Calculated properties

When the reaction N-H* + HfCl4 → N-HfCl3* + HCl at a full inhibitor layer of butanethiol (bound by BuSH + NH2* → C4H9S* + NH3; 3.8 per nm²), less one molecule per cell, on aminated monoclinic HfO$_2$(001) surface with 3.8 NH$_2$ and 3.8 OH groups per nm² (all in bridging sites) (supercell area 1.06 nm², p$_{gas}$ = 10 Pa) is calculated with transition-state theory on r²SCAN+rVV10 (remark: not checked against measurements; an unconfirmed saddle; the slab has a lower form; with estimated vibrations), the log10 of the prefactor of the reaction from the adsorbed state in s⁻¹ at 250 °C is 13.1 and the log10(k/s⁻¹) from the adsorbed state at 250 °C is -8.4.
When the reaction O-H* + AlHMe2 → O-AlHMe* + CH4 (AlHMe2 = hydridodimethylaluminium) at a full inhibitor layer of (dimethylamino)trimethylsilane (bound by SiMe3(NMe2) + H* → SiC3H9* + C2H7N; 0.7 per nm²) on methylated amorphous SiO$_2$ with 2.8 Si-CH$_3$/nm² and 1.4 OH/nm² (model of SiOCH) (supercell area 1.45 nm², p$_{gas}$ = 10 Pa) is calculated with transition-state theory on r²SCAN+rVV10 (remark: not checked against measurements; one patch of a glass that a learned potential made; the slab may have a lower form; with estimated vibrations), the log10 of the prefactor of the reaction from the adsorbed state in s⁻¹ at 250 °C is 13.3 and the log10(k/s⁻¹) from the adsorbed state at 250 °C is -0.4.
We ran transition-state theory on r²SCAN+rVV10 on the reaction Ru(tmm)(CO)3 → Ru(tmm)(CO)2* + CO* (Ru(tmm)(CO)3 = tricarbonyl(trimethylenemethane)ruthenium) at a full inhibitor layer of imidazole (bound by imidazole → C3H3N2* + ½ H2; 6.1 per nm²), less one molecule per cell, on clean Cu(111) (supercell area 1.48 nm², p$_{gas}$ = 10 Pa) (remark: not checked against measurements; an unconfirmed saddle; with estimated vibrations) and found that its log10 of the prefactor of the reaction from the adsorbed state in s⁻¹ at 250 °C is 12.6 and its log10(k/s⁻¹) from the adsorbed state at 250 °C is -6.6.
We ran transition-state theory on r²SCAN+rVV10 on the reaction [C12H28NSi]* + Ru(EtCp)2 → EtCp* + [C12H28NSi]Ru(EtCp)* (Ru(EtCp)2 = bis(ethylcyclopentadienyl)ruthenium) at a full inhibitor layer of (dimethylamino)dimethyl(octyl)silane (bound by SiMe2(nOct)(NMe2) → SiC12H28N* + ½ H2; 1.1 per nm²), less one molecule per cell, on clean TiN(100) (supercell area 1.78 nm², p$_{gas}$ = 10 Pa) (remark: not checked against measurements; from a constrained structure, not a true saddle; its electronic state is in doubt; with estimated vibrations) and found that its log10 of the prefactor of the reaction from the adsorbed state in s⁻¹ at 250 °C is 13.5 and its log10(k/s⁻¹) from the adsorbed state at 250 °C is -37.4.